BaMnNiP2 (I-4m2) by PET-OMAD-S (machine-learned potential) -> mean atomic volume 17.7 Å³/atom
Ba₂MgRhO₆ (Fm3̄m, #225) by r2SCAN meta-GGA (remark: not the ground state) -> mass density 6.316 g/cm^3, mean nearest-neighbour (NN) spacing 2.137 Å, lattice parameter a 8.060 Å, avg. NN distance at the Ba site (12 neighbors) 2.851 Å
CoRhCl₆ (R3̄, #148) by DFT (PBEsol) -> mean atomic volume 19.3 Å³/atom
ScAuAg (P4/mmm, #123) by PET-OMAD-S (machine-learned potential) -> polycrystalline shear modulus in the Voigt-Reuss-Hill approximation 45.93 GPa, Young's modulus (Voigt–Reuss–Hill average) 121.5 GPa, C11 138.2 GPa, C12 113.5 GPa, C13 79.09 GPa, C33 214.4 GPa
MgBeZn2Te4 (P3m1) by PET-MAD-S 1.6 (machine-learned potential) -> lowest Γ-point phonon frequency excluding acoustic modes (imaginary reported as negative) 34.00 1/cm
Co₃Bi (I4/mmm, #139) by DFT (PBEsol) -> polycrystalline longitudinal sound velocity 4.579 km/s, speed of sound (shear waves, polycrystal) 2.231 km/s, Debye temperature (elastic) 316.8 K
TiSn3S4Se4 (Pm), +3% uniaxial strain along [010], other dimensions held by r2SCAN+rVV10 -> E_strain 7.003 meV/atom, uniaxial stress (tension positive) 3.202 GPa
TiVB₆ (Cm, #8) by HSE06 hybrid DFT -> computed electronic band gap 0.00 eV
low cristobalite (SiO₂), [001], [100] shear strain component = +4.5% by HSE06 hybrid DFT (remark: doubtful: two programs disagree under PBEsol) -> harmonic average of the effective mass of holes over crystal directions 1.786 m₀
Hf₃TiC₂Te₂ (P3̄m1, #164) by SCAN+rVV10 -> computed electronic band gap 0.00 eV
PtO₂, 2D slab by r2SCAN meta-GGA -> harmonic average of the effective mass of holes over crystal directions 2.797 m₀, mean 2D Young's modulus 141.9 N/m
C₁₀H₈N₂O₂S (P1̄, #2) by rVV10 -> E_f -0.13 eV per atom
Pb₂ZnHgTe₄ (P2/m, #10) by PET-OMAD-S (machine-learned potential) -> E_f -0.21 eV per atom
hexagonal diamond Si (P6₃/mmc, #194), [0001], [11̄00] shear strain component = +0.75% by MS0 (remark: doubtful) -> electron effective mass m* 0.29 m₀; vs experiment: unstrained Si (phase not stated): electron mass = 0.19 m_e (light electrons (smaller of two masses))
tetragonal CsO2 (I4/mmm) by DFT (PBEsol) (remark: doubtful: the average over energy may be far from the value at the Fermi level itself, and can even change the other way) -> density of electronic states g(E) within roughly 0.2 eV on either side of the Fermi level 2.188 states/eV per atom
Sr₂NiO₄ (I4/mmm, #139), FM by HSE06 hybrid DFT -> total magnetic moment per atom 0.01 μB/atom
Si5Ge2Sn3 (Imm2) by PET-MAD-S 1.6 (machine-learned potential) (remark: without LO-TO splitting) -> highest Γ-point phonon frequency 443 1/cm
Ti₄Mn₃Fe (P4/mmm, #123), (100) plane strained biaxially by +2% by DFT (PBEsol) -> mean atomic volume 12.9 Å³/atom
Hf₄Ru₅In (P4/mmm, #123) by DFT (PBEsol) -> density of electronic states g(E) within roughly 0.2 eV on either side of the Fermi level 0.234 states/eV per atom, polycrystalline shear modulus in the Voigt-Reuss-Hill approximation 101.9 GPa, Young's modulus (Voigt–Reuss–Hill average) 262.7 GPa, C11 376.9 GPa, C12 129.0 GPa, C13 122.7 GPa
C₁₂H₄F₄Cl₂O₂ (P1̄, #2) by HSE06+D3(BJ) -> computed electronic band gap 2.33 eV
IrRu (P-3m1) by r2SCAN+SOC -> computed electronic band gap 0.00 eV
GeSe2 (P41212) by r2SCAN meta-GGA -> mean atomic volume 27.9 Å³/atom
Mo₂Rh₃ (I4/mmm, #139) by PET-OMat-S (machine-learned potential) (remark: without LO-TO splitting) -> highest Γ-point phonon frequency 215 1/cm
Cs4TiO4 (C2/m) by r2SCAN meta-GGA (remark: doubtful) -> harmonic average of the effective mass of holes over crystal directions 6.499 m₀
Cd₃S₂Te (P6₃mc, #186) by DFT (PBEsol) -> mean atomic volume 27.7 Å³/atom
HfRu₃C (Pm3̄m, #221), (110) plane strained biaxially by +0.8% by OFR2 -> mean atomic volume 13.4 Å³/atom
VCrO₂ (R3̄m, #166), lattice fixed to that of VMoO₂ by DFT (PBEsol) -> density of electronic states g(E) within roughly 0.2 eV on either side of the Fermi level 0.711 states/eV per atom, average Fermi velocity 2.790 10⁵ m/s, spin polarisation in the vicinity of the Fermi level 14.16 %, highest spin magnetic moment among all atomic sites 2.564 μ_B
CaPt₂ZnGe (P4/nmm, #129), lattice fixed to that of CaPt₂ZnSi by HSE06 hybrid DFT -> density of electronic states g(E) within roughly 0.2 eV on either side of the Fermi level 0.367 states/eV per atom, C11 140.7 GPa, C12 79.77 GPa, C13 135.6 GPa, C33 202.7 GPa, C44 41.21 GPa
CS₂ (Cmce, #64) by HSE12s -> computed smallest direct gap 4.218 eV
PbPo (F-43m) by HSE06 hybrid DFT (remark: doubtful: the cell is unstable against strain in DFT) -> C11 26.88 GPa, C12 23.70 GPa, C44 -6.31 GPa
Ta2MoCo6Al3 (P4/mmm) by EAM (force field) (remark: doubtful: it relaxed to a cell whose proportions differ from the given one's by over 8%) -> C44 81.83 GPa, Poisson's ratio (Voigt–Reuss–Hill average) 0.348, polycrystalline longitudinal sound velocity 4.615 km/s, speed of sound (shear waves, polycrystal) 2.229 km/s, Debye temperature (elastic) 311.0 K
HfZr₄Se₅Te₅ (P3m1, #156), under uniaxial strain of -1.5% in the [11̄00] direction by rev-vdW-DF2 -> mean atomic volume 27.3 Å³/atom